compound	case	method	shortest bond length between an F atom of the adsorbate and an C atom of the surface [Å]
atomic F adsorbed on bare diamond(100), with symmetric dimers (2×1)	coverage 0.99 per nm²	r2SCAN+rVV10	1.37